According to WC, monoclinic MnFeB8 [P2/m] has a density of electronic states g(E) within roughly 0.2 eV on either side of the Fermi level of 0.199 states/eV per atom, a spin polarization near E_F of -11.11 % and a highest spin moment of any atom of 0.518 μB.